r2SCAN+rVV10 run on Zr(NEtMe)4 adsorbed on bare W(110), coverage 0.67 per nm², intact finished: shortest adsorbate–surface N–W distance = 2.29 Å, largest-magnitude change in Zr-N bond length on adsorption (signed) = 0.156 Å, largest-magnitude change in C-N bond length on adsorption (signed) = 0.028 Å, largest-magnitude change in C-H bond length on adsorption (signed) = 0.026 Å